- monoclinic Gd2Zn2O5 [C2/c]: PBE+U largest spin moment on one atom 6.840 μB
- orthorhombic Na2FeAlF7 [Imma]: r2SCAN largest spin moment on one atom 3.700 μB
- monoclinic Sr4LaMn5O13 [Pm]: r2SCAN largest spin moment on one atom 3.720 μB
- monoclinic LiFeAs2O7 [C2], at the lattice parameters of LiAlAs2O7: PBE largest spin moment on one atom 4.006 μB; vs measured: unstrained LiFeAs2O7 (C2): ordered moment 4.28 μB (for Fe, incommensurate spiral structure, neutron powder diffraction)
- hexagonal Na6MnP4 [P63mc]: PBE largest spin moment on one atom 1.540 μB
- hcp Ni [P63/mmc], spins alternating (0001) planes: PBE largest spin moment on one atom 0.263 μB, energy relative to the ferromagnetic start 53.72 meV per Ni atom; vs measured: Ni (fcc, Fm-3m): ordered moment 0.6 μB (for Ni, 0 K, neutron diffraction)
- orthorhombic Na7CrP4 [Pmn21]: PBE largest spin moment on one atom 1.280 μB
- CaFe2O4 [Pnma]: PBE+U largest spin moment on one atom 4.260 μB; vs measured: ordered moment 4 μB (for Fe, 4.2 K)
- trigonal MgMn4O5 [P3m1]: PBE+U largest spin moment on one atom 4.580 μB
- orthorhombic BaV3O7 [Pmmn]: r2SCAN largest spin moment on one atom 1.040 μB
- cubic perovskite CaRuO3: HSE06 largest spin moment on one atom 1.129 μB
- tetragonal Eu4Co3Ga16 [P4/mmm]: PBE+U largest spin moment on one atom 6.680 μB
- hexagonal Cr12AsP6 [P-6]: PBE largest spin moment on one atom 2.210 μB
- monoclinic Na6Cr2O7 [Pc]: r2SCAN largest spin moment on one atom 1.880 μB
- tetragonal Eu4CaO5 [I4/m]: PBE+U largest spin moment on one atom 6.720 μB
- V3Se4S2, two-dimensional (2D) nanosheet, at the lattice parameters of Sn3Se4S2: PW91 largest spin moment on one atom 1.435 μB